Calculated properties

r2SCAN run on TaNi13Pd2Al4 (space group P4/m) finished: magnetic moment = 0.11 μB per atom